Simulation summary

Compound, Method, Conduction band discontinuity ΔEc (positive if higher in the top layer) [eV]
1L-SnS2/1L-HfS3, r²SCAN+rVV10 with HSE06 band edges, -0.269
1L-SnS2/1L-MgAl2S4, r²SCAN+rVV10 with HSE06 band edges, -2.00
1L-SnSe2/1L-InSe, r²SCAN+rVV10 with HSE06 band edges, -0.952
1L-ZrS3/1L-antimonene, r²SCAN+rVV10 with HSE06 band edges, -1.08
1L-HfS3/1L-HfSeS, r²SCAN+rVV10 with HSE06 band edges, 0.0872
1L-MoTe2/1L-phosphorene, r²SCAN+rVV10 with HSE06 band edges, 0.0474
1L-In2Se3-oct/1L-SnS2, r²SCAN+rVV10 with HSE06 band edges, -0.462
1L-MgPSe3/1L-PtTeSe, r²SCAN+rVV10 with HSE06 band edges, 0.888
1L-BiOBr/1L-MoO3, r²SCAN+rVV10 with HSE06 band edges, 1.73
1L-Sb2Te3/1L-SiH, r²SCAN+rVV10 with HSE06 band edges, -1.80
1L-PdS2/1L-PtTe2, r²SCAN+rVV10 with HSE06 band edges, -0.0589
1L-MoSeS/1L-HgI2, r²SCAN+rVV10 with HSE06 band edges, -0.472
1L-Mo0.25W0.75Se2/1L-WS2, r²SCAN+rVV10 with HSE06 band edges, 0.191
1L-ZrS2/1L-PdS2, r²SCAN+rVV10 with HSE06 band edges, -0.950
1L-Bi2Te2S/1L-GeH, r²SCAN+rVV10 with HSE06 band edges, -1.75
1L-WSSe/1L-HfSe2, r²SCAN+rVV10 with HSE06 band edges, 1.40